Ga-site W (WGa) in GaAs (spin-1/2 center with net charge 0 and nearly D2d geometry) was studied in r²SCAN on HSE06 geometries (remark: the ground state is unsure), where its spin population summed over all As atoms equals 0.06 electrons, its spin population summed over all Ga atoms equals 0.15 electrons and its spin population summed over all W atoms equals 0.79 electrons.